Simulation summary

Crystal, Space group, Method, Result
InO4Os, No. 14, r²SCAN, hole effective mass along a direction 13° from [10−1] 2.0 m₀; hole effective mass along the b axis 2.1 m₀; hole effective mass along a direction 14° from [101] 4.2 m₀
CrVS4, C2, r2SCAN+rVV10, hole effective mass at 15° from the a axis 0.68 m₀; hole effective mass along the b axis 2.6 m₀; hole effective mass at 15° from the normal to the ab plane 2.6 m₀
BaTi2O5, Pnma, r²SCAN, hole effective mass along the b axis 2.5 m₀; mh* (∥ a) 9.2 m₀; hole mass parallel to the c-axis 16 m₀
BaEu2Ti2O7, I4/mmm, r²SCAN, ab-plane hole mass 21 m₀
ordered Sr0.75Ca0.25Br2, No. 166, r2SCAN+rVV10, ab-plane hole mass 1.8 m₀; hole mass parallel to the c-axis 0.67 m₀
B3Ca4KO9, No. 40, r²SCAN, mh* (∥ a) 2.9 m₀; hole mass parallel to the c-axis 4.9 m₀; hole effective mass along the b axis 22 m₀
Rb2Cu(SO4)2·6H2O, P21/c, r²SCAN, hole effective mass along the b axis 46 m₀
ordered Rb1.5K0.5Po, No. 115, r2SCAN+rVV10, ab-plane hole mass 18 m₀; hole mass parallel to the c-axis 9.4 m₀
Cl6InK2Tl3, No. 12, r2SCAN+rVV10, hole effective mass along the b axis 0.44 m₀; hole mass parallel to the c-axis 0.45 m₀; mh* normal to the bc plane 38 m₀
ZrSn2F8, C2/m, r2SCAN+rVV10, hole effective mass along the b axis 1.4 m₀; mh* (5° from a*) 1.4 m₀; effective mass of holes at 5° to the c-axis 4.3 m₀
O8P2SnV, No. 11, r2SCAN+U, mh* (∥ a) 14 m₀
N2Sc4Se3, No. 12, r²SCAN, hole effective mass at 5° from the normal to the ab plane 0.40 m₀; hole effective mass along the b axis 1.3 m₀; hole effective mass at 5° from the a axis 4.5 m₀
MoO5Ta, No. 15, r2SCAN+U, hole effective mass along the b axis 0.79 m₀; hole mass parallel to the c-axis 1.3 m₀; mh* normal to the bc plane 22 m₀
AcAlO8P2, No. 12, r²SCAN, hole effective mass along the b axis 1.1 m₀; mh* (∥ a) 2.4 m₀
CaMn3O24Sr7Ti5, No. 8, r2SCAN+U, hole effective mass along the b axis 1.2 m₀; mh* (∥ a) 1.2 m₀; hole mass parallel to the c-axis 20 m₀
F4MgMn, No. 65, r2SCAN+U, mh* (∥ a) 2.4 m₀; hole mass parallel to the c-axis 3.8 m₀
AsHNa2O4, No. 4, r²SCAN, hole effective mass along the b axis 4.3 m₀; hole effective mass at 2° from the a axis 9.6 m₀; hole effective mass at 2° from the normal to the ab plane 29 m₀
Tl4Mo5O17, P-1, r²SCAN, hole effective mass at 15° from the a axis 1.6 m₀; hole effective mass along a direction 14° from [1−10] 4.7 m₀; hole effective mass at 4° from the normal to the ab plane 17 m₀
hexagonal europium hydroxide, -, r²SCAN, ab-plane hole mass 6.3 m₀; hole mass parallel to the c-axis 2.5 m₀
Ba4P3, No. 55, r2SCAN+rVV10, hole mass parallel to the c-axis 1.2 m₀; hole effective mass along the b axis 1.2 m₀; mh* (∥ a) 1.3 m₀
Rb3Pr2PmS6, C2/m, r2SCAN+rVV10, hole effective mass along the b axis 0.73 m₀; mh* (∥ a) 0.73 m₀; out-of-plane hole effective mass (⊥ ab) 3.8 m₀
MoO2V, No. 7, r2SCAN+U, effective mass of holes at 2° to the c-axis 0.29 m₀; hole effective mass along the b axis 2.4 m₀; mh* (2° from a*) 6.0 m₀
AsHSi, No. 6, r2SCAN+rVV10, mh* (22° from a*) 0.41 m₀; hole effective mass along the b axis 1.1 m₀; hole effective mass along a direction 11° from [10−1] 1.6 m₀
CaLa2Cr2Ti2O12, C2, r2SCAN+U, hole effective mass along the b axis 2.9 m₀; mh* (∥ a) 3.8 m₀; hole mass parallel to the c-axis 26 m₀